Simulation summary

HISS gives a N dopant on an O site in bixbyite In₂O₃ (Ia3̄) (spin magnetic moments of 2 and 1 μB in charge states +3 and +2, respectively) a ΔQ (+3/+2) of 3.70 amu^½ Å and a maximum ionic displacement between the +3 and +2 charge states of 0.27 Å.

r²SCAN ΔSCF on r²SCAN+rVV10 geometries gives an Al atom (in C2H6AlCl; bonded to 2 C and Cl, and to F of the surface) of reacted AlMe2Cl (turned into C2H6AlClF (with F from the slab, on Si)) on Si(111), with one F on each top Si atom (coverage 0.87 per nm²) (remark: not checked against measurements; an idealized termination; other products may be lower) an Al 2p3/2 binding energy shift relative to Al bonded to 2 C and Cl in gas-phase AlMe2Cl of -0.84 eV, an Al 2p3/2 initial-state shift with respect to Al bound to 2 C and Cl in the gas-phase AlMe2Cl molecule of 0.40 eV and a screening (final-state) component of the Al 2p3/2 XPS shift relative to Al bonded to 2 C and Cl in free Me2AlCl molecules of -1.24 eV.